{"formula": "TaWN2", "sg": "Pc", "xc": "r²SCAN", "average distance between W and its 6 nearest neighbours [Å]": 2.213, "average distance between Ta and its 6 nearest neighbours [Å]": 2.203}